Computed values

[DFT (PBEsol)] LiAlH₄ (P4̄3m), (110)-oriented surface, slab thickness = 11.3 Å: separation of the film's two opposite outermost atomic planes = 11.30 angstrom, shortest nearest-neighbor distance = 1.589 angstrom
[DFT (PBEsol)] ZrO2 (Pca21), (100) surface, 5.3 Å film: separation of the film's two opposite outermost atomic planes = 4.485 angstrom